At the r2SCAN on r2SCAN+rVV10 geometries level, a B atom (in B2H5; bonded to 3 H and B, and to 2 Rh of the surface; one of 2 alike) of reacted B2H6 (split into B2H5 (on Rh) and H (on Rh)) on pristine Rh(111) (surface coverage 1.01 nm⁻²) (remark: other products may be lower) shows a ground-state QTAIM charge of B of 1.23 e, a Bader atomic charge q(B) in the core-hole final state, hole charge counted of -0.34 e and an increase in the adsorbate's Bader electron population with the core hole (an overestimate of the charge transfer) of 1.05.

At the DFT (r2SCAN) level, B on Si's site next to O on N's site in β-Si3N4 (space group P63/m) (charge 0, on the N site with 3 Si at 1.73 Å, atom: B with 3 N at 1.47 to 1.51 Å, part of the defect) shows a B Bader charge q (ground state) of 2.23 e.